First-principles data

| crystal | space group | theory | remark | highest phonon wavenumber at q = 0 (without LO–TO splitting) [cm-1] |
|---|---|---|---|---|
| BiTeF | P63mc | PET-MAD-S 1.6 (machine-learned potential) | without LO-TO splitting | 213 |
| WPtAg | P4/nmm, no. 129 | optB88-vdW | without LO-TO splitting | 211 |
| Cd3Se2Te | P3m1, no. 156 | PBEsol+U+D4 | without LO-TO splitting | 194 |
| SrAu3 | R-3m, no. 166 | PET-OMat-S (machine-learned potential) | without LO-TO splitting | 128 |